Simulation summary

Task: estimate the DFT-HSE06 result for BaGa2Se2Te2 [Cccm].
Answer: average electron effective mass 0.34 mₑ

Q: What does TASK give for AlScBr$_{6}$ [Fm-3m] (on the lattice of ScGaBr6)?
A: The average electron effective mass is 0.53 mₑ.

Q: What does GLLB-SC give for C7H10O5 [P21] (at 6 GPa)?
A: The average electron effective mass is 5.09 mₑ.

Q: What does SG4 give for gamma-tellurium dioxide [P2$_{1}$2$_{1}$2$_{1}$] (+1% uniaxial strain along [001])?
A: The average electron effective mass is 0.59 mₑ.

Task: estimate the DFT-r2SCAN result for Pb$_{7}$Se$_{3}$Te$_{4}$ [R-3m] (-0.8% uniaxial strain along [0001]) (remark: doubtful).
Answer: average electron effective mass 0.15 mₑ

Q: What does DFT (LDA) give for GaBiO$_{2}$S [P4mm]?
A: The average electron effective mass is 0.28 mₑ.

Q: What does DFT-r2SCAN give for spinel magnesium orthogermanate?
A: The average electron effective mass is 0.35 mₑ.

Q: What does r2SCAN-L give for Na$_{2}$GeMoN$_{4}$ [I-4]?
A: The average electron effective mass is 0.67 mₑ.

Task: estimate the DFT-HSE06 result for Li2SnGeS4 [Cm].
Answer: average electron effective mass 0.46 mₑ

Task: estimate the DFT-r2SCAN result for SnGa$_{5}$La$_{3}$O$_{14}$ [P321] (-3% biaxial strain in the (0001) plane, other dimensions held).
Answer: average electron effective mass 0.42 mₑ

Task: estimate the r2SCAN+D3(BJ) result for C20H20S2 [P-1] (at 1 GPa).
Answer: average electron effective mass 2.27 mₑ

Q: What does DFT-r2SCAN give for Na4BaAs2 [R-3m] (+1% biaxial strain in the (10-10) plane)?
A: The average electron effective mass is 0.13 mₑ.

Task: estimate the HISS result for lanthanum zirconate pyrochlore (+2% biaxial strain in the (001) plane, other dimensions held).
Answer: average electron effective mass 0.78 mₑ

Q: What does r2SCAN+D3(BJ)-ATM give for triclinic Rb2TeSeS4 [P1] (-2.4% [001] uniaxial strain)?
A: The average electron effective mass is 0.91 mₑ.

Q: What does LAK give for ZnPtNbLi [F-43m]?
A: The average electron effective mass is 0.26 mₑ.

Task: estimate the DFT-PBEsol result for Zn2TaN3 [C2/m].
Answer: average electron effective mass 0.66 mₑ